1. orthorhombic Ba₄Ni (space group Fdd2), biaxially strained by +2% in the (001) plane: WC density of states within about 0.2 eV of the Fermi energy 0.735 states/eV per atom
2. monoclinic Au₂Ag₂Ga (space group C2/c): DFT-HSE06 density of states within about 0.2 eV of the Fermi energy 0.262 states/eV per atom
3. tetragonal Lu₃Ru₂Al (space group P4/mmm), biaxially strained by -3.6% in the (001) plane: mBEEF density of states within about 0.2 eV of the Fermi energy 0.487 states/eV per atom
4. Mn7Pb (space group Fm-3m): TM density of states within about 0.2 eV of the Fermi energy 1.114 states/eV per atom, spin polarisation in the vicinity of the Fermi level -52.69 %, max. atomic spin moment ms 3.781 μ_B
5. orthorhombic CrNi₃ (space group Pmmm), biaxially strained by +1.5% in the (001) plane: optB86b-vdW (remark: doubtful: the cells may be in different spin or electronic states, so their differences needn't come from the stated change) density of states within about 0.2 eV of the Fermi energy 1.322 states/eV per atom
6. B2 PdAl, -0.5% axial strain in the [111] direction: rev-vdW-DF2 density of states within about 0.2 eV of the Fermi energy 0.316 states/eV per atom, Fermi velocity averaged over the Fermi surface 10.52 10⁵ m/s, strain energy per atom 0.260 meV atom⁻¹, stress along the uniaxial loading direction (positive for tension) -1.153 GPa
7. tetragonal Nb₄Si₃ (space group I4/mmm): DFT-PBEsol density of states within about 0.2 eV of the Fermi energy 0.566 states/eV per atom
8. trigonal TiNiCuAl (space group P-3m1): DFT-PBEsol density of states within about 0.2 eV of the Fermi energy 0.530 states/eV per atom, Voigt–Reuss–Hill shear modulus 78.20 GPa, aggregate Young's modulus Y (VRH) 201.0 GPa, C11 282.9 GPa, C12 102.5 GPa, C13 85.80 GPa
9. cubic Li₂LaRuO₆ (space group Fm-3m): SCAN density of states within about 0.2 eV of the Fermi energy 0.396 states/eV per atom
10. tetragonal LaFeGa₅ (space group P4/mmm): LAK (remark: not the ground state; doubtful) density of states within about 0.2 eV of the Fermi energy 0.466 states/eV per atom
11. hexagonal URhAl (space group P-62m), +2.25% axial strain in the [0001] direction: TM density of states within about 0.2 eV of the Fermi energy 1.221 states/eV per atom, spin polarisation in the vicinity of the Fermi level 43.60 %, max. atomic spin moment ms 1.943 μ_B [experiment: unstrained URhAl (ZrNiAl type, P-62m): ordered moment 0.94 μB (for U, polarized neutron diffraction)]
12. orthorhombic Cr₅Ni₃ (space group Cmmm): mTASK density of states within about 0.2 eV of the Fermi energy 0.904 states/eV per atom
13. Y3C2 (space group R-3m), at 1.5 GPa: mBEEF density of states within about 0.2 eV of the Fermi energy 0.273 states/eV per atom
14. tetragonal Nb₅MoCo₄ (space group P4/mmm), -1.5% biaxial strain parallel to (001), zero out-of-plane strain: DFT (LDA) density of states within about 0.2 eV of the Fermi energy 1.128 states/eV per atom
15. tetragonal Sc₂Ni₃MnGe₄ (space group P-4m2), keeping the Y₂Ni₃MnGe₄ lattice: MS-PBEl density of states within about 0.2 eV of the Fermi energy 0.523 states/eV per atom, spin polarisation in the vicinity of the Fermi level 3.07 %, max. atomic spin moment ms 3.396 μ_B
16. L10 AuCu (space group P4/mmm), -4.5% biaxial strain in the (100) plane, other dimensions held: DFT-HSE06 density of states within about 0.2 eV of the Fermi energy 0.201 states/eV per atom, Fermi velocity averaged over the Fermi surface 12.77 10⁵ m/s, strain energy per atom 71.44 meV atom⁻¹, average of the two in-plane principal stresses (tension taken as positive) -19.29 GPa